First-principles data

Formula	Case	Functional	Remark	Principal ⁹¹Zr hyperfine value (smallest in size) [MHz]	Principal ⁹¹Zr hyperfine value (middle in size) [MHz]	Principal ⁹¹Zr hyperfine value (largest in size) [MHz]
baddeleyite (zirconia)	Sc_{Zr}-V_{O} associate, charge 0, spin 1/2, on the O site with 3 Zr at a mean 2.09 Å, about C1 symmetry, nucleus: Zr with 7 O at 2.06 to 2.27 Å, 3.4 Å from the atom with the most spin	HSE06	hardly checked against measurements for such a metal; much of the isotropic part may be the PAW potential's error; the isotropic part is numerically unsure by about 3 MHz; the orbital term is left out, and may be large; the isotropic part lacks core polarization	-7.91	-8.72	-9.59